Computed values

DFT-PBEsol predicts that HfSi2Ta2W [Fmm2, orthorhombic] has a cell volume per atom of 15.9 A^3/atom.